Computed values

Calculations on orthorhombic Hf<sub>6</sub>Co<sub>4</sub>Cu<sub>5</sub>Au (space group #38) (at 12 GPa) with DFT-HSE06 yield an electronic DOS in a window of about ±0.4 eV centered on the Fermi energy of 0.399 states/eV per atom.
Calculations on orthorhombic ordered Sn<sub>0.5</sub>Ge<sub>0.5</sub>O<sub>2</sub> (space group #65) with DFT-r2SCAN yield a unit-cell parameter a of 6.437 angstrom, a cell length b of 6.551 angstrom, a lattice constant c of 3.050 angstrom, a calculated density of 6.593 g/cm³ and an average nearest-neighbor distance ⟨d<sub>NN</sub>⟩ of 1.924 angstrom.
Calculations on tetragonal Ti<sub>2</sub>Fe<sub>2</sub>Rh<sub>2</sub>GaAl (space group #115) (+2.25% shear strain between [100] and [001]) with HISS yield a calculated lowest direct bandgap of 1.494 eV, an E(ε) − E(0) of 3.500 meV per atom and a shear stress τ of 3.887 GPa.
Calculations on orthorhombic La<sub>4</sub>RhZn<sub>3</sub> (space group #25) with DFT-PBEsol yield a lowest q = 0 optical phonon frequency ν<sub>opt</sub> (minus sign if imaginary) of 14.36 cm-1.
With DFT-r2SCAN, we obtain for monoclinic Y<sub>3</sub>GeS<sub>2</sub> (space group #15) (on the lattice of La3GeS2) an average nearest-neighbor distance ⟨d<sub>NN</sub>⟩ of 2.972 angstrom and a mean distance d<sub>avg</sub> of the 6 nearest atoms from the Y site of 3.016 angstrom.
With BEEF-vdW, we obtain for tetragonal RhPdNi<sub>2</sub>Sn<sub>2</sub> (space group #99) a formation enthalpy of -0.28 eV atom⁻¹.
With DFT-HSE06, we obtain for monoclinic AuCu<sub>2</sub>GaS<sub>4</sub> (space group #5) (remark: doubtful: it includes the strain energy of another functional's geometry) a ΔE relative to the I-42m configuration of -2.160 meV per atom.
With SevenNet-0 (machine-learned potential), we obtain for Ti5RuFe4 (space group P4/mmm) (+1.6% uniaxial strain along [110]) a volume per atom of 13.3 Å³ per atom.